Pd4GeSi (space group C2/m) by PBE => density of electronic states g(E) within roughly 0.2 eV on either side of the Fermi level 0.339 states/eV per atom
Mg2SiGeO6 (space group Cm), neutral Mg vacancy (6-fold site), 30-atom cell, from the pure elements by PBE => ΔEf 7.96 eV
TaWSe2Te2 (space group P3m1, #156), at a (0001) biaxial strain of +2% by r2SCAN+rVV10 => density of electronic states g(E) within roughly 0.4 eV on either side of the Fermi level 0.388 states/eV per atom
In2Hf2O7 (space group C2/m) by SevenNet-l3i5 (machine-learned potential) (remark: without LO-TO splitting) => top zone-centre optical mode 876 cm^-1